DFT results

Calculations on Al3Cu2Pt (space group Cmmm, No. 65) with HSE06 (remark: doubtful: it includes the strain energy of another functional's geometry) yield a formation energy of -0.53 eV per atom.
Calculations on MgHg2Zn2O5 (space group R3m) with HSE06 yield an atomic volume of 13.8 Å³ per atom.
With HSE12s, we obtain for GaAgCa2 (space group Fm-3m, No. 225) an atomic volume of 25.8 Å³ per atom.
With r²SCAN, we obtain for NiYGe (space group P63/mmc, No. 194) (remark: doubtful: it relaxed to a cell whose proportions differ from the given one's by over 8%) an atomic volume of 18.7 Å³ per atom.
Calculations on La2PdIrGa4 (space group Amm2) with r²SCAN yield a calculated energy gap of 0.00 eV.
Calculations on GaCe3N (space group Pm-3m, No. 221) with HSE06 yield a density of states N(E) averaged over approximately EF ± 0.4 eV of 0.385 states/eV per atom, a spin polarization near the Fermi level of 5.23 % and a maximum local spin moment of 0.945 μB.
Calculations on Sn2CdFeSbAs3 (space group Cm, No. 8) with HSEsol (remark: not the ground state) yield a magnetic moment of 0.50 μB per atom.
With LDA, we obtain for YCd2 (space group Fd-3m, No. 227) a lowest optical phonon frequency at Γ (imaginary shown as negative) of 52.69 1/cm.
Calculations on SnSeS4 (space group P2/m) (at 2 GPa) with r²SCAN+rVV10 yield an atomic volume of 21.0 Å³ per atom.
Calculations on BeCs4As2 (space group R-3m, No. 166) with DD-RSH-CAM+SOC yield a calculated minimum direct band gap of 2.303 eV.
Calculations on Pb3PtS7Te (space group R3m) with GGA-PBEsol yield an atomic volume of 25.3 Å³ per atom.
With r²SCAN+D3(BJ), we obtain for AgCuTe4O10 (space group P-1, No. 2) a magnetic moment of 0.00 μB per atom.
With GGA-PBEsol, we obtain for NaCl-type ZrP a cell parameter a of 5.237 Å, a mass density of 5.652 g/cm^3, an average nearest-neighbor distance ⟨dNN⟩ of 2.618 Å and an average distance from P to its 6 nearest neighbors of 2.618 Å. In experiments on ZrP (Fm-3m), a = 5.27 Å (NaCl type) and the density is 5.43 g/cm³ (α, X-ray).
Calculations on Mo3V2Ta (space group Cmmm, No. 65) with GGA-PBEsol yield a speed of sound (longitudinal, polycrystalline) of 5.719 km s⁻¹, a polycrystalline shear wave velocity of 2.735 km s⁻¹ and a Debye temperature from elastic constants of 372.7 K.
Calculations on AlLaLi2O4 (space group I-42m, No. 121) with GGA-PBEsol (remark: doubtful) yield a hole eff. mass (directional harmonic avg.) of 2.655 mₑ.
Calculations on TaNb5AsBi5 (space group Imm2) with MACE-MPA-0 (machine-learned potential) yield an atomic volume of 22.1 Å³ per atom.
Calculations on In2GaAlSb4 (space group I-42m) with GGA-PBEsol yield a GH of 24.48 GPa, a Hill Young's modulus EH of 62.58 GPa, a C11 of 69.58 GPa, a C12 of 35.84 GPa, a C13 of 35.79 GPa and a C33 of 69.13 GPa.
With rVV10, we obtain for CdPt5 (space group C2/m, No. 12) (remark: doubtful: it includes the strain energy of another functional's geometry) a formation energy of -0.08 eV per atom.
Calculations on Au3K2Cs (space group P4/mmm, No. 123) with PET-OMat-S (machine-learned potential) (remark: without LO-TO splitting) yield an ω_max(Γ) of 130 1/cm.
Calculations on Ag3PS4 (space group P-43m) (+1.5% biaxial strain in the (111) plane) with PET-MAD-S 1.6 (machine-learned potential) yield a lowest optical phonon frequency at Γ (imaginary shown as negative) of 19.86 1/cm.
With GGA-PBEsol, we obtain for Zr2N (space group R-3m, No. 166) a ρ0λ within the basal plane of 11.10 10⁻¹⁶ Ω m² and a c-axis resistivity–mean free path product of 9.251 10⁻¹⁶ Ω m².
With r²SCAN+D3(BJ)-ATM+SOC, we obtain for Bi2Te3-type In2Te3 (space group R-3m, No. 166) a density of states N(E) averaged over approximately EF ± 0.2 eV of 0.253 states/eV per atom.
With HSE06, we obtain for ordered In0.25Ga0.75P0.5Sb0.5 (space group P-4m2, No. 115) (lattice fixed to that of InGa3P2As2) a calculated energy gap of 0.65 eV.
With SevenNet-l3i5 (machine-learned potential), we obtain for MoTa2CN2 (space group Ama2, No. 40) a GH of 77.36 GPa, a Hill Young's modulus EH of 213.3 GPa, a ν_VRH of 0.379, a speed of sound (longitudinal, polycrystalline) of 5.756 km s⁻¹, a polycrystalline shear wave velocity of 2.543 km s⁻¹ and a Debye temperature from elastic constants of 378.4 K.